Simulation summary

Within DFT-r2SCAN, an O atom (bonded to 2 In and 2 Zn; 3.48 Å from the defect) at interstitial H (charge -1; as a hydroxyl; nearest metals Zn at 2.5 Å, In at 2.5 Å, In at 2.7 Å, Zn at 2.7 Å and Zn at 2.8 Å) in amorphous InGaZnO4 (cooled at 270 K/ps) (remark: such values missed their lab check; a learned potential made the glass; the structure isn't a minimum in HSE06; it may ionize in a larger cell; metals trap two of the electrons, and in HSE06 such forms are almost never as stable as charge +1; includes a lasting rearrangement of the glass) is found to have a C_Q (e²qQ/h) of ¹⁷O of -2.17 MHz and a η (EFG) of 0.59.